Within DFT-PBEsol, a neutral iridium-site vacancy (next to 3 Co, 8 Ir and 1 Ni) in monoclinic Ir6CoNi (C2/m, No. 12) (calculated in a cell of 32 atoms) is found to have a DOS within ~0.4 eV of EF of 1.208 states/eV per atom, a degree of spin polarisation around EF of -1.38 %, a total magnetic moment per cell of 4.021 Bohr magnetons and a largest atomic spin magnetic moment of 0.917 Bohr magnetons.
A neutral strontium-site vacancy in orthorhombic SrAg2GaSn (Imm2, No. 44) (calculated in a cell of 25 atoms) was studied in rev-vdW-DF2, where its DOS within ~0.4 eV of EF equals 0.404 states/eV per atom.
Antimony on the bismuth site (site 2 of 2) in triclinic BaBiO3 (barium bismuth oxide) (P-1, No. 2) (substituted fraction x = 1/6) was studied in DFT (LDA), where its DOS within ~0.4 eV of EF equals 0.041 states/eV per atom.
Within rVV10, trigonal InSnSb (P3m1, No. 156) is found to have a DOS within ~0.4 eV of EF of 0.404 states/eV per atom.
Within DFT-PBEsol, tetragonal ordered Sn0.4Ge0.6 (I4_1, No. 80) is found to have a DOS within ~0.4 eV of EF of 0.068 states/eV per atom.
Nickel on the ruthenium site in hexagonal WMoRu3Co3 (P-6m2, No. 187) (substituted fraction x = 1/9) was studied in WC, where its DOS within ~0.4 eV of EF equals 0.905 states/eV per atom.
Within DFT-PBEsol, monoclinic Zr8N2O3 (C2/m, No. 12) is found to have a DOS within ~0.4 eV of EF of 0.466 states/eV per atom, a Hill-averaged shear modulus GH of 102.6 GPa, a Young's modulus (Voigt–Reuss–Hill average) of 260.4 GPa, a Poisson's ratio (Hill) of 0.269, a longitudinal wave velocity of the polycrystalline aggregate of 6.757 km s⁻¹ and a speed of sound (shear waves, polycrystal) of 3.796 km s⁻¹.
Sulfur on the phosphorus site in orthorhombic ZrIrP (Pnma, No. 62) (substituted fraction x = 1/8) was studied in DFT-PBEsol, where its DOS within ~0.4 eV of EF equals 0.312 states/eV per atom.
Co substituting for Ni in MoNiAl10 (R-3) (1 in 4) was studied in r2SCAN+rVV10, where its DOS within ~0.4 eV of EF equals 0.471 states/eV per atom.
Tantalum on the zirconium site (next to 4 S and 2 Te) in monoclinic ordered Hf0.5Zr0.5S1.75Te0.25 (Pm, No. 6) (substituted fraction x = 1/4) was studied in r2SCAN+D3(BJ), where its DOS within ~0.4 eV of EF equals 0.254 states/eV per atom.
Within DFT-r2SCAN, a neutral nitrogen-site vacancy (next to 1 Hf and 5 Zr) in monoclinic HfZr4MoN6 (Pm, No. 6) (calculated in a cell of 24 atoms) is found to have a DOS within ~0.4 eV of EF of 0.385 states/eV per atom.
Within DFT-PBEsol, B substituting for C (site 3 of 3) in Ta3Mo5C4N4 (Cm) (1 in 8) is found to have a DOS within ~0.4 eV of EF of 0.315 states/eV per atom.
Within DFT-HSE06, a neutral Al vacancy in La3AlO (Pm-3m) (40-atom cell) is found to have a DOS within ~0.4 eV of EF of 0.554 states/eV per atom.
Ba2CoNaN (P4/mmm) was studied in r2SCAN-L, where its DOS within ~0.4 eV of EF equals 0.573 states/eV per atom.
Within DFT-HSE06, chlorine on the oxygen site (site 2 of 3) in monoclinic WPO5 (C2/c, No. 15) (substituted fraction x = 1/20) (remark: doubtful: the cells may differ in a second way, such as a distortion that only some of them made, so their differences needn't come from the stated change) is found to have a DOS within ~0.4 eV of EF of 0.238 states/eV per atom.
Within DFT-PBEsol, a neutral native strontium interstitial in monoclinic Sr3MgAg8 (Cm, No. 8) (calculated in a cell of 36 atoms) (remark: doubtful: a label or description may not fit the structure that was computed) is found to have a DOS within ~0.4 eV of EF of 0.501 states/eV per atom.
Within DFT-HSE06, monoclinic Mo5Ru8Co (Cm, No. 8) is found to have a DOS within ~0.4 eV of EF of 0.742 states/eV per atom.
cubic Ta3Sn (Pm-3n, No. 223) was studied in BEEF-vdW, where its DOS within ~0.4 eV of EF equals 0.995 states/eV per atom.
A neutral Pd vacancy in Mg2PdBi (P4/mmm) (32-atom cell) was studied in DFT-r2SCAN, where its DOS within ~0.4 eV of EF equals 0.332 states/eV per atom.
Within LAK, a neutral molybdenum-site vacancy in hexagonal TiMoAlC (P6_3mc, No. 186) (calculated in a cell of 32 atoms) is found to have a DOS within ~0.4 eV of EF of 0.416 states/eV per atom.
Within SCAN+rVV10, tetragonal Ca2Ni3AlSi4 (P-4m2, No. 115) is found to have a DOS within ~0.4 eV of EF of 0.388 states/eV per atom.
Within DFT-HSE06, Ti10NiSnSb4 (C2) is found to have a DOS within ~0.4 eV of EF of 0.597 states/eV per atom.
Indium on the molybdenum site in orthorhombic MoP2 (molybdenum diphosphide) (Cmc2_1, No. 36) (x_In = 8.33%) was studied in r2SCAN+D3(BJ), where its DOS within ~0.4 eV of EF equals 0.221 states/eV per atom.
Within DFT-r2SCAN, monoclinic Fe5Co3NiPd (Cm, No. 8) is found to have a DOS within ~0.4 eV of EF of 0.770 states/eV per atom, a degree of spin polarisation around EF of -65.55 % and a largest atomic spin magnetic moment of 3.083 Bohr magnetons.
Erbium on the molybdenum site in β-molybdenum digermanide (substituted fraction x = 1/9) was studied in DFT-PBEsol (remark: doubtful), where its DOS within ~0.4 eV of EF equals 0.479 states/eV per atom.
A neutral platinum-site vacancy in hexagonal Zr2PtPdAl2 (P-6m2, No. 187) (calculated in a cell of 36 atoms) was studied in DFT (LDA), where its DOS within ~0.4 eV of EF equals 0.615 states/eV per atom.
Neutral antisite tin on the rhodium sublattice (10-fold site) in tetragonal Rh5Sn7 (I4mm, No. 107) (calculated in a cell of 36 atoms) was studied in DFT-HSE06, where its DOS within ~0.4 eV of EF equals 0.275 states/eV per atom.
orthorhombic CuTiZrS4 (Imma, No. 74) was studied in r2SCAN-L, where its DOS within ~0.4 eV of EF equals 0.493 states/eV per atom.
tetragonal Sr2CoMoO6 was studied in MS-PBEl, where its DOS within ~0.4 eV of EF equals 0.118 states/eV per atom, its degree of spin polarisation around EF equals 78.09 % and its largest atomic spin magnetic moment equals 0.958 Bohr magnetons.
Within DFT-r2SCAN, neutral antisite scandium on the gallium sublattice (site 2 of 3) in orthorhombic Sc6InGa5 (Immm, No. 71) (calculated in a cell of 24 atoms) is found to have a DOS within ~0.4 eV of EF of 0.701 states/eV per atom.
A neutral O interstitial in ScZr2InN (P4/mmm) (30-atom cell) was studied in DFT-r2SCAN, where its DOS within ~0.4 eV of EF equals 0.571 states/eV per atom.
A neutral nickel-site vacancy in tetragonal Ti2Ir9Ni (P4/mmm, No. 123) (calculated in a cell of 48 atoms) was studied in DFT-HSE06, where its DOS within ~0.4 eV of EF equals 0.641 states/eV per atom.